Computed values

transition-state theory on ωB97M-V//r2SCAN+rVV10 with a CCSD(T) cluster correction gives the reaction Si3H8(g) + H* → Si2H5* + SiH4(g) (exchange with a surface group; the molecule's Si atom gives one of its own H atoms to the leaving group, and takes the surface's) at a surface Si atom on hydrogen-terminated Si(001)-2×1 surface (2.36 nm² cell) (remark: not checked against measurements) a log10 of the rate constant of crossing the barrier in s⁻¹ (from the adsorbed state, 800 °C) of 4.5 and a log10 of the rate constant of crossing the barrier in s⁻¹ (from the adsorbed state, 1000 °C) of 5.8. transition-state theory on r2SCAN+rVV10 gives the reaction N-H* + BCl3 → N-BCl2* + HCl (first ligand exchange) on AlN(10-10) with every surface Al capped by one NH2 and every surface N by one H (0.93 nm² cell) (remark: this method missed its lab check on barriers; a lower path may exist; the products lie above the transition state) a log10 of the rate constant of crossing the barrier in s⁻¹ (from the adsorbed state, 100 °C) of 10.7, a log10 of the rate constant of crossing the barrier in s⁻¹ (from the adsorbed state, 200 °C) of 11.1, a log10 of the rate constant of crossing the barrier in s⁻¹ (from the adsorbed state, 300 °C) of 11.3 and a log10 of the rate constant of crossing the barrier in s⁻¹ (from the adsorbed state, 400 °C) of 11.5. transition-state theory on RPBE//r2SCAN+rVV10 gives the etch step *Pt + *O → PtO(g) (the Pt is an adatom, and takes O from the terrace) on O-covered Pt(111) (0.9 O atoms per nm² on the terrace) (1.07 nm² cell) (remark: not checked against measurements; its electronic state is in doubt; the products lie above the transition state) a log10 of the rate constant of crossing the barrier in s⁻¹ (25 °C) of 5.0, a log10 of the rate constant of crossing the barrier in s⁻¹ (250 °C) of 8.5 and a log10 of the rate constant of crossing the barrier in s⁻¹ (600 °C) of 10.4. transition-state theory on HSE06-D3(BJ)//r2SCAN+rVV10 predicts that the reaction N-H* + Hf(NMe2)4 → N-Hf(NMe2)3* + HNMe2 (first ligand exchange) on NH2/H-terminated GaN(10-10), with one NH2 per surface Ga and one H per surface N (0.99 nm² cell) (remark: r2SCAN+rVV10 missed its lab check on barriers) has a log10 of the rate constant of crossing the barrier in s⁻¹ (from the adsorbed state, 100 °C) of 4.6, a log10 of the rate constant of crossing the barrier in s⁻¹ (from the adsorbed state, 200 °C) of 6.1, a log10 of the rate constant of crossing the barrier in s⁻¹ (from the adsorbed state, 300 °C) of 7.2 and a log10 of the rate constant of crossing the barrier in s⁻¹ (from the adsorbed state, 400 °C) of 7.9. transition-state theory on rev-vdW-DF2//r2SCAN+rVV10 gives the reaction Cl* + H* → HCl(g) (recombinative desorption) at two neighbouring atoms of a step's edge (Ge-Cl and Ge-H) on stepped silicon (001)-(2×1) surface, nonrebonded SB edge structure, all other surface sites capped by H (4.73 nm² cell) (remark: r2SCAN+rVV10 missed its lab check on barriers; a spin crossing wasn't calculated; a state with two lone dangling bonds may have a lower, spin-polarized form; the products lie above the transition state; the saddle may be that of another motion) a log10 of the rate constant of crossing the barrier in s⁻¹ (400 °C) of -0.6, a log10 of the rate constant of crossing the barrier in s⁻¹ (600 °C) of 2.8, a log10 of the rate constant of crossing the barrier in s⁻¹ (800 °C) of 4.9 and a log10 of the rate constant of crossing the barrier in s⁻¹ (1000 °C) of 6.4. transition-state theory on rev-vdW-DF2//r2SCAN+rVV10 predicts that the reaction N2H4 → NHNH2* + H* (dissociative adsorption) on (2×2) oxygen-covered Ru(0001) surface at 1/4 monolayer coverage in hcp sites (1.01 nm² cell) (remark: r2SCAN+rVV10 missed its lab check on barriers) has a log10 of the rate constant of crossing the barrier in s⁻¹ (from the adsorbed state, 100 °C) of 8.6, a log10 of the rate constant of crossing the barrier in s⁻¹ (from the adsorbed state, 200 °C) of 9.3, a log10 of the rate constant of crossing the barrier in s⁻¹ (from the adsorbed state, 300 °C) of 9.9 and a log10 of the rate constant of crossing the barrier in s⁻¹ (from the adsorbed state, 400 °C) of 10.2. transition-state theory on HSE06-D3(BJ)//r2SCAN+rVV10 predicts that the reaction O-H* + O-TiCl3* → (O)2TiCl2* + HCl (later ligand exchange; following O-H* + TiCl4 → O-TiCl3* + HCl; the grafted Ti is bonded to one O and two OH of the surface) on OH-terminated α-Al2O3(0001) with a bridging-OH coverage of 15.3 per nm² (1.37 nm² cell) (remark: r2SCAN+rVV10 missed its lab check on barriers; the products lie above the transition state) has a log10 of the rate constant of crossing the barrier in s⁻¹ (100 °C) of -0.3, a log10 of the rate constant of crossing the barrier in s⁻¹ (200 °C) of 2.5, a log10 of the rate constant of crossing the barrier in s⁻¹ (300 °C) of 4.3 and a log10 of the rate constant of crossing the barrier in s⁻¹ (400 °C) of 5.6. transition-state theory on RPBE//r2SCAN+rVV10 gives the reaction H* + H* → H2(g) (recombinative desorption) at neighbouring atoms of two dimers in one row (Si-H and Si-H) on otherwise clean Si(001)-2×1, with one P atom just under the site (2.36 nm² cell) (remark: r2SCAN+rVV10 missed its lab check on barriers; a bare dimer is flat rather than buckled in some state; its electronic state is in doubt) a log10 of the rate constant of crossing the barrier in s⁻¹ (400 °C) of -4.0, a log10 of the rate constant of crossing the barrier in s⁻¹ (600 °C) of 0.0, a log10 of the rate constant of crossing the barrier in s⁻¹ (800 °C) of 2.6 and a log10 of the rate constant of crossing the barrier in s⁻¹ (1000 °C) of 4.3. transition-state theory on rev-vdW-DF2//r2SCAN+rVV10 predicts that the reaction S (adatom) + Si (top layer) → S (top layer) + Si (adatom) (an adatom's exchange into the top layer) on clean Si(001)-(2×1) under −3.0% biaxial strain (2.22 nm² cell) (remark: not checked against measurements) has a log10 of the rate constant of crossing the barrier in s⁻¹ (400 °C) of 3.2, a log10 of the rate constant of crossing the barrier in s⁻¹ (600 °C) of 5.4, a log10 of the rate constant of crossing the barrier in s⁻¹ (800 °C) of 6.9 and a log10 of the rate constant of crossing the barrier in s⁻¹ (1000 °C) of 7.8. transition-state theory on HSE06-D3(BJ)//r2SCAN+rVV10 predicts that the etch step (*O)2SiF2 + HCl(g) + H2O(g) → (*O)SiClF2 + *OH + H2O(g) (HCl breaking the Si-O back bond, with H2O as the proton's relay; once the site has reacted with 1 HF) on amorphous SiO2 with 4.1 OH per nm² (at a site where one Si atom starts bonded to F at 1.57, F at 1.58, O at 1.59, O at 1.61 Å, 1.45 nm² cell) (remark: r2SCAN+rVV10 missed its lab check on barriers; one patch of a glass that a learned potential made; one site of one small amorphous model; the products lie above the transition state; the surface is metastable, as it has a lower form) has a log10 of the rate constant of crossing the barrier in s⁻¹ (from the adsorbed state, 25 °C) of -5.8, a log10 of the rate constant of crossing the barrier in s⁻¹ (from the adsorbed state, 250 °C) of 1.5 and a log10 of the rate constant of crossing the barrier in s⁻¹ (from the adsorbed state, 600 °C) of 5.4. transition-state theory on r2SCAN+rVV10 predicts that the reaction AsH3(g) → AsH2* + H* (dissociative adsorption) at the two atoms of one dimer (bare Si and bare Si) on clean Si(001)-(2×1) with one subsurface Sb atom just below the reaction site (2.36 nm² cell) (remark: this method missed its lab check on barriers; its electronic state is in doubt) has a log10 of the rate constant of crossing the barrier in s⁻¹ (from the adsorbed state, 400 °C) of 8.1, a log10 of the rate constant of crossing the barrier in s⁻¹ (from the adsorbed state, 600 °C) of 9.2, a log10 of the rate constant of crossing the barrier in s⁻¹ (from the adsorbed state, 800 °C) of 9.9 and a log10 of the rate constant of crossing the barrier in s⁻¹ (from the adsorbed state, 1000 °C) of 10.4. transition-state theory on ωB97M-V//r2SCAN+rVV10 gives the reaction O-H* + GaMe3 → O-GaMe2* + CH4 (first ligand exchange) on hydroxylated β-Ga2O3(010), with 5.8 terminal OH and 5.8 bridging OH per nm² (1.37 nm² cell) (remark: r2SCAN+rVV10 missed its lab check on barriers) a log10 of the rate constant of crossing the barrier in s⁻¹ (from the adsorbed state, 300 °C) of 5.6 and a log10 of the rate constant of crossing the barrier in s⁻¹ (from the adsorbed state, 400 °C) of 6.7. transition-state theory on HSE06-D3(BJ)//r2SCAN+rVV10 with a CCSD(T) cluster correction predicts that the reaction Cl* + H* → HCl(g) (recombinative desorption) at the two atoms of one dimer (Si-Cl and Sn-H) on otherwise hydrogen-terminated Si(001) 2x1 surface (2.36 nm² cell) (remark: r2SCAN+rVV10 missed its lab check on barriers; the products lie above the transition state) has a log10 of the rate constant of crossing the barrier in s⁻¹ (400 °C) of -2.7, a log10 of the rate constant of crossing the barrier in s⁻¹ (600 °C) of 0.9, a log10 of the rate constant of crossing the barrier in s⁻¹ (800 °C) of 3.2 and a log10 of the rate constant of crossing the barrier in s⁻¹ (1000 °C) of 4.8. transition-state theory on RPBE//r2SCAN+rVV10 predicts that the etch step *MoO + *F → MoOF(g) (the Mo is an adatom, and takes F from the terrace) on Mo(110) with 0.9 F per nm² on its terrace (1.12 nm² cell) (remark: not checked against measurements; a higher saddle may lie on the way; the products lie above the transition state) has a log10 of the rate constant of crossing the barrier in s⁻¹ (25 °C) of 9.9, a log10 of the rate constant of crossing the barrier in s⁻¹ (250 °C) of 11.2 and a log10 of the rate constant of crossing the barrier in s⁻¹ (600 °C) of 11.8. transition-state theory on HSE06-D3(BJ)//r2SCAN+rVV10 predicts that the reaction SiH2(g) + CH3* → CH2(SiH3)* (insertion in a surface bond) at a surface C atom on otherwise H-covered (000-1) surface of 4H-SiC (a neighbouring C bears H, 0.98 nm² cell) (remark: not checked against measurements) has a log10 of the rate constant of crossing the barrier in s⁻¹ (from the adsorbed state, 1100 °C) of 9.5, a log10 of the rate constant of crossing the barrier in s⁻¹ (from the adsorbed state, 1350 °C) of 10.0 and a log10 of the rate constant of crossing the barrier in s⁻¹ (from the adsorbed state, 1600 °C) of 10.3. transition-state theory on r2SCAN+rVV10 gives the reaction Ru(dmbd)(CO)3 → Ru(dmbd)(CO)2* + CO* (dissociative adsorption; dmbd = 2,3-dimethylbutadiene) on bare Al(111) facet (1.10 nm² cell) (remark: this method missed its lab check on barriers; a higher saddle may lie on the way) a log10 of the rate constant of crossing the barrier in s⁻¹ (from the adsorbed state, 100 °C) of 6.2, a log10 of the rate constant of crossing the barrier in s⁻¹ (from the adsorbed state, 200 °C) of 7.7, a log10 of the rate constant of crossing the barrier in s⁻¹ (from the adsorbed state, 300 °C) of 8.6 and a log10 of the rate constant of crossing the barrier in s⁻¹ (from the adsorbed state, 400 °C) of 9.3. transition-state theory on rev-vdW-DF2//r2SCAN+rVV10 gives the reaction Al (adatom) + Ge (top layer) → Al (top layer) + Ge (adatom) (an adatom's exchange into the top layer) on clean Ge(001)-2×1 (2.56 nm² cell) (remark: not checked against measurements) a log10 of the rate constant of crossing the barrier in s⁻¹ (300 °C) of 8.9, a log10 of the rate constant of crossing the barrier in s⁻¹ (400 °C) of 9.5 and a log10 of the rate constant of crossing the barrier in s⁻¹ (500 °C) of 9.9. transition-state theory on HSE06-D3(BJ)//r2SCAN+rVV10 predicts that the reaction Si2H6(g) → SiH3* + SiH3* (dissociative adsorption) at the two atoms of one dimer (bare Ge and bare Ge) on H-terminated Si0.75Ge0.25(001)-(2×1) apart from the reaction site, pseudomorphically strained to Si (−1.0%) (2.36 nm² cell) (remark: r2SCAN+rVV10 missed its lab check on barriers; one random arrangement of the alloy) has a log10 of the rate constant of crossing the barrier in s⁻¹ (from the adsorbed state, 800 °C) of 10.3 and a log10 of the rate constant of crossing the barrier in s⁻¹ (from the adsorbed state, 1000 °C) of 10.5. transition-state theory on HSE06-D3(BJ)//r2SCAN+rVV10 predicts that the reaction SiH3* → SiH2* + H* (decomposition of an adsorbed fragment; the group's H moves to a surface Ge atom that is bonded to its site, and its Si atom bonds to a surface Ge atom that is bonded to its site) at neighbouring atoms of two dimers in one row (Ge-SiH3 and Ge-H) on otherwise clean Ge(001)-(2×1) surface (2.56 nm² cell) (remark: r2SCAN+rVV10 missed its lab check on barriers; a state with two lone dangling bonds may have a lower, spin-polarized form) has a log10 of the rate constant of crossing the barrier in s⁻¹ (300 °C) of 7.0, a log10 of the rate constant of crossing the barrier in s⁻¹ (400 °C) of 7.7 and a log10 of the rate constant of crossing the barrier in s⁻¹ (500 °C) of 8.3. transition-state theory on HSE06-D3(BJ)//r2SCAN+rVV10 predicts that the reaction O-H* + (O)2Zr(C5H5)(NMe2)* → (O)3Zr(C5H5)* + HNMe2 (later ligand exchange; following O-H* + ZrCp(NMe2)3 → O-Zr(C5H5)(NMe2)2* + HNMe2 and then O-H* + O-Zr(C5H5)(NMe2)2* → (O)2Zr(C5H5)(NMe2)* + HNMe2; the grafted Zr is bonded to three O of the surface) on hydroxylated m-ZrO2(-111), OH_br density = 4.5 nm⁻² (br = bridging) (1.33 nm² cell) (remark: r2SCAN+rVV10 missed its lab check on barriers; the products lie above the transition state) has a log10 of the rate constant of crossing the barrier in s⁻¹ (100 °C) of -0.9, a log10 of the rate constant of crossing the barrier in s⁻¹ (200 °C) of 2.0, a log10 of the rate constant of crossing the barrier in s⁻¹ (300 °C) of 3.9 and a log10 of the rate constant of crossing the barrier in s⁻¹ (400 °C) of 5.2. transition-state theory on HSE06-D3(BJ)//r2SCAN+rVV10 gives the etch step (*NH)(*O)SiF2 + HF(g) + HF(g) → (*O)SiF3···*NH2 + HF(g) (HF adding across the Si-N back bond, with a second HF as the proton's relay; once the site has reacted with 1 HF) on amorphous Si2N2O terminated with 1.7 NH2, 3.4 OH and 3.4 NH groups per nm² (at the Si that starts bonded to F at 1.58, F at 1.60, O at 1.62 and N at 1.68 Å, 1.18 nm² cell) (remark: r2SCAN+rVV10 missed its lab check on barriers; a higher saddle may lie on the way; its edge-sharing tetrahedra may be unusually reactive; one patch of a glass that a learned potential made; one site of one small amorphous model; the surface is metastable, as it has a lower form) a log10 of the rate constant of crossing the barrier in s⁻¹ (from the adsorbed state, 25 °C) of -5.6, a log10 of the rate constant of crossing the barrier in s⁻¹ (from the adsorbed state, 250 °C) of 1.7 and a log10 of the rate constant of crossing the barrier in s⁻¹ (from the adsorbed state, 600 °C) of 5.5. transition-state theory on ωB97M-V//r2SCAN+rVV10 with a CCSD(T) cluster correction predicts that the reaction N-H* + ZrCl4 → N-ZrCl3* + HCl (first ligand exchange) on β-Si3N4(0001) with 6.0 NH2 and 6.0 NH per nm² (1.50 nm² cell) (remark: r2SCAN+rVV10 missed its lab check on barriers; a higher saddle may lie on the way; other bonds change too; the products lie above the transition state) has a log10 of the rate constant of crossing the barrier in s⁻¹ (from the adsorbed state, 100 °C) of 2.2, a log10 of the rate constant of crossing the barrier in s⁻¹ (from the adsorbed state, 200 °C) of 4.5, a log10 of the rate constant of crossing the barrier in s⁻¹ (from the adsorbed state, 300 °C) of 6.1 and a log10 of the rate constant of crossing the barrier in s⁻¹ (from the adsorbed state, 400 °C) of 7.2. transition-state theory on rev-vdW-DF2//r2SCAN+rVV10 gives the etch step *Cu + *Br → CuBr(g) (the Cu is an adatom, and takes Br from the terrace) on Cu(100) with 1.0 Br per nm² on its terrace (1.01 nm² cell) (remark: not checked against measurements; the products lie above the transition state) a log10 of the rate constant of crossing the barrier in s⁻¹ (25 °C) of 9.7, a log10 of the rate constant of crossing the barrier in s⁻¹ (250 °C) of 10.8 and a log10 of the rate constant of crossing the barrier in s⁻¹ (600 °C) of 11.3. transition-state theory on RPBE//r2SCAN+rVV10 predicts that the reaction O-H* + HfCl4 → O-HfCl3* + HCl (first ligand exchange) on rutile SnO2(110), hydroxylated with 4.7 terminal OH/nm² and 4.7 bridging OH/nm² (1.29 nm² cell) (remark: r2SCAN+rVV10 missed its lab check on barriers; a higher saddle may lie on the way; a more strongly bound state lies off this path; sensitive to the slab's thickness; the products lie above the transition state) has a log10 of the rate constant of crossing the barrier in s⁻¹ (from the adsorbed state, 100 °C) of 4.9.